Task: estimate the HSE06-D3(BJ)//r2SCAN+rVV10 result for the reaction O-H* + BCl3 + MeNH2 → O-BCl2* + MeNH2·HCl (first ligand exchange) on hydroxylated α-cristobalite SiO2(101) (single silanols, 4.9 OH/nm²) (in-plane supercell area of 1.63 nm²) (remark: the saddle covers only a later part of the step).
Answer: calculated E_LUMO − E_HOMO of the thin slab in the TS configuration (surface states counted) 6.28 eV